Within PBEsol, the (100) surface of InMnF3 in C2/m (16.2 Å film) (remark: not the ground state) is found to have an ionization potential of 4.20 eV.
Within HSE06, the neutral zinc vacancy in MgLaZnIn$_2$ in I-4m2, tetragonal (25-atom supercell, elemental reference states) (remark: doubtful: it includes the strain energy of another functional's geometry) is found to have a formation energy E$_f$ of 1.50 eV.
Within HSE06, the neutral lanthanum vacancy (site 3 of 5) in MgLa$_{14}$Bi in P4/mmm, tetragonal (32 atoms/cell) is found to have a near-Fermi-level density of states (DOS, window half-width ≈ 0.4 eV) of 1.167 states/eV per atom.
The neutral indium vacancy in BaAg$_2$InSe$_4$ in I-42m, tetragonal (32-atom supercell, elemental reference states) was studied in optB88-vdW (remark: doubtful: it includes the strain energy of another functional's geometry), where its formation energy E$_f$ equals 3.50 eV.
Within r2SCAN, Zr2TaNbGe2 in Immm is found to have an average volume per atom of 18.6 A^3/atom.
LuNiGa$_2$ in Cmcm, orthorhombic was studied in PBEsol, where its calculated bandgap equals 0.00 eV.
Within HSE06, a neutral H interstitial in KNa2Ag3P2 in R-3m (32-atom cell, from the pure elements) (remark: doubtful: it includes the strain energy of another functional's geometry) is found to have a formation energy E$_f$ of 1.08 eV.
Within MACE-MPA-0 (machine-learned potential), TiVGe in Pnma, orthorhombic is found to have a heat of formation of -0.55 eV atom⁻¹.
Within PET-OMat-S+D3(BJ) (machine-learned potential), ordered W$_{0.5}$Mo$_{0.5}$S$_{0.5}$Te$_{1.25}$Se$_{0.25}$ in Cm, monoclinic is found to have an incompressibility of 48 GPa.
CoPdNi$_2$ in P-6m2, hexagonal was studied in SevenNet-0 (machine-learned potential), where its heat of formation equals 0.07 eV atom⁻¹.
ordered Mg$_{0.4}$Zn$_{0.6}$S$_{0.2}$Te$_{0.8}$ in R3m, rhombohedral was studied in HSEsol, where its calculated minimum direct band gap equals 1.994 eV.
A cadmium-on-silver substitution (next to 4 Ag and 8 Al) in Ag$_3$Al$_5$ in P-4m2, tetragonal (1-in-12 replacement) was studied in r2SCAN, where its near-Fermi-level density of states (DOS, window half-width ≈ 0.4 eV) equals 0.351 states/eV per atom.